When the aqueous-phase hydrolysis of the Mo-O linkage by water in the MoO2(OH)-OMoO2OH cluster representing MoO3 (3 extra explicit H2O, pure water, hydrolysis reaction) is calculated with LC-ωPBE-D3(BJ)/SMD//B3LYP-D4 (remark: this method missed its lab check; the change with temperature is unreliable; the metal has fewer neighbors than in many solids, so may react far more easily than its film; the metal may hold too few waters; ωB97M-V's barriers on metals are below measured ones; forms with a further bridge, which can be much lower, were left out), the log10 of the Eyring rate per bond in s⁻¹ (80 °C, in pure water) is 8.1 and the log10 of the Eyring rate per bond in s⁻¹ (160 °C, in pure water) is 7.1.
When the complex formed by fluorine substituting for oxygen and yttrium substituting for aluminum in corundum (Al2O3) (charge state +1) is calculated with r2SCAN meta-GGA (remark: such values missed their lab check, which had only other elements), the initial-state Al 2p binding-energy shift from the perfect crystal (one atom 2.3 Å from the defect's centre) is 0.70 eV, the initial-state Al 2p binding-energy shift from the perfect crystal (one atom 2.4 Å from the defect's centre) is 0.58 eV and the initial-state Al 2p binding-energy shift from the perfect crystal (one atom 2.8 Å from the defect's centre) is 0.74 eV.
We ran DFT-LDA on O-deficient, La-doped monoclinic Hf0.25Zr0.75O2 (P21/c), 6.25% of cation sites holding La and 1.56% of O sites empty for charge neutrality (unstressed, disorder represented by a single Zr23Hf7La2O63 quasirandom cell) (remark: not checked against measurements) and found that its energy relative to the polar Pca21 phase is -16.3 meV per formula unit.
We ran rev-vdW-DF2 on the reaction AlH(CH3)2I* → AlH(CH3)I* + CH3* on Al/Cu-terminated θ-CuAl2(101) (remark: the surface itself rearranges; the barrier may be far too high, as the path may not begin at the reactant's lowest pose) and found that its Al-C distance in the transition state (breaking bond) is 2.62 Å, its magnitude of the transition state's imaginary frequency (rigid slab) is 106 cm-1, its net Bader charge on the adsorbate in the transition state is -1.08 e and its zero-point correction to the forward barrier is -0.02 eV.
When the SiH2Cl2* → SiHCl2* + H* step on Co/Si-terminated CoSi(100) carrying 3.2 preadsorbed N,N'-dimethylacetamidinate (Me-amd) ligands per nm² (1.56 nm² cell, Me-amd: N,N'-dimethylacetamidinate) is calculated with harmonic transition-state theory on optB88-vdW//rev-vdW-DF2 (remark: the same calculation in rev-vdW-DF2 missed its lab check on clean surfaces' barriers; it may split as it lands; the layer has a lower arrangement that the search missed; only an estimate, as no saddle converged), the log10 of the forward rate constant in s⁻¹ (200 °C) is 10.1, the log10 of the forward rate constant in s⁻¹ (300 °C) is 10.2 and the log10 of the forward rate constant in s⁻¹ (400 °C) is 10.2.
We ran binary-encounter-Bethe (BEB) theory on G0W0 levels//ωB97X-D3(BJ) on gaseous SO2F2 (name: sulfuryl fluoride) (remark: not checked against measurements) and found that its total electron-impact ionization cross section at 200 eV is 6.56 Å², its total electron-impact ionization cross section at 500 eV is 4.30 Å² and its total electron-impact ionization cross section at 1000 eV is 2.72 Å².
We ran HSE06 ΔSCF on r2SCAN+rVV10 geometries on a C atom (in C12H33N4Zr; bonded to 3 H and N; C-N 1.44 Å; one of 3 alike) of reacted Zr(NEtMe)4 (turned into C12H33N4Zr (with H from the slab, on O)) on β-Si3N4(0001) slab terminated by 6.0 OH and 6.0 NH per square nanometer of surface (0.67 nm⁻² coverage) (remark: not checked against measurements; the surface is metastable, as it has a lower form; other products may be lower) and found that its core-level C 1s binding-energy shift (relative to C bonded to 3 H and N in gaseous Zr(NEtMe)4, a mean over 4 such atoms) is -0.06 eV.
We ran r2SCAN meta-GGA on the complex formed by carbon substituting for nitrogen and carbon substituting for nitrogen in c-BN (energetically preferred configuration in each charge state) (remark: not checked against measurements) and found that its lowest principal value of the elastic dipole (positive if it expands the crystal) (charge 0) is -7.0 eV, its middle principal value of the elastic dipole (positive if it expands the crystal) (charge 0) is 13.8 eV and its highest principal value of the elastic dipole (positive if it expands the crystal) (charge 0) is 19.7 eV.
When the ligand transfer Cl* + HCOOH → HCOO* + HCl, which hands HCOO to a top Hf atom (originally bonded to 4 O and 3 Cl) on Cl-terminated (-111) surface of monoclinic HfO2 with 9.2 Cl atoms per nm² (in-plane supercell area: 1.31 nm2) is calculated with rev-vdW-DF2//r2SCAN+rVV10 (remark: not checked against measurements; includes the strain of a crowded layer), the reaction energy (from the separated reactants to the separated products, in the surface's lowest form found) is -0.36 eV.
We ran harmonic transition-state theory on RPBE//rev-vdW-DF2 on H loss from SiH2I2* to give SiHI2* and H* on the Si-terminated (10-12) facet of TaSi2 already carrying 6.5 I adatoms per nm² (periodic surface cell of 1.53 square nanometres) (remark: the surface itself rearranges; the layer rearranges into a higher form than its reference, and a lower one may exist; the barrier may be far too high, as the path may not begin at the reactant's lowest pose; the search may have missed a lower arrangement of the layer; a lower path, on which other bonds change too, may exist) and found that its log10 of the backward rate constant in s⁻¹ (300 °C, per site at unit coverages) is -0.7.
We ran PW6B95-D3(BJ)//ωB97X-D3(BJ) on the reactant adduct in the vapor-phase protolysis step BBr3 + CH3C(O)OH → BBr2OC(CH3)(O) + HBr (multiplicity: singlet) (remark: not checked against measurements) and found that its enthalpy at 298 K relative to the separated reactants is -59.3 kJ/mol.
When arsenic substituting for indium in zinc-blende InP (F-43m) (charge +1, spin 1/2, about Td symmetry, nucleus: P with 4 In at 2.56 to 2.57 Å, 4.23 Å from the atom with the most spin, mean of 12 alike) is calculated with r2SCAN on HSE06 geometries (remark: the isotropic part lacks core polarization), the isotropic ³¹P hyperfine coupling a is 21.4 MHz and the axial ³¹P hyperfine coupling b (A∥ = a + 2b) is 3.52 MHz.
We ran G0W0@ωB97X-D3(BJ)//ωB97X-D3(BJ) on gaseous SnMe3(O2CH) (name: (formato)trimethyltin) (remark: not checked against measurements) and found that its binding energy of occupied level 14 (counted from the highest, with levels of like energy grouped) is 22.7 eV, its binding energy of occupied level 15 (counted from the highest, with levels of like energy grouped) is 30.3 eV and its binding energy of occupied level 16 (counted from the highest, with levels of like energy grouped) is 33.0 eV.
We ran ωB97M-V/C-PCM//B3LYP-D4 on Ge–O bond cleavage in Ge(OH)3-OSiH3 (a cluster model of SiGe oxide) by aqueous OH⁻ (2 additional explicit water molecules, 1 M etchant, associative mechanism) (remark: this method missed its lab check) and found that its Gibbs energy barrier at 25 °C (largest rise from the reactants or any minimum reached first) is 29.2 kJ/mol and its log10 of the Eyring rate per bond in s⁻¹ (25 °C, 1 mol/L of etchant) is 7.7.
We ran r2SCAN+rVV10 on the reaction O-Ta(OEt)4* + H2O → O-Ta(OH)(OEt)3* + EtOH (co-reactant's ligand exchange; following O-H* + Ta(OEt)5 → O-Ta(OEt)4* + EtOH; the grafted Ta is bonded to one O and one OH of the surface) on α-cristobalite SiO2(101) at a hydroxyl coverage of 4.9 nm⁻² (one OH per silanol Si) (computational cell spanning 1.63 nm^2) and found that its highest occupied level of the slab (before the step, relative to vacuum) is -6.57 eV, its lowest unoccupied level of the slab (before the step, relative to vacuum) is -1.52 eV and its change in the cell's outward dipole (at the transition state, from the surface before the step) is 0.05 e Å.
We ran TASK on substitutional La on an Al site near the amorphous Al2O3/amorphous InGaZnO4 interface (a-InGaZnO4 side, 0.7 Å from interface 2, site with 4 O nearest neighbors) (remark: one site in one model; shallow levels aren't counted; includes a wider rearrangement of the stack) and found that its stable charge across the gap of amorphous InGaZnO4 is 0.00 e.